compound	space group	method	bulk modulus [GPa]
Na₃Ca₂NbO₆	No. 70	PBEsol	90
LaPt4Hg	Cmmm	r2SCAN	156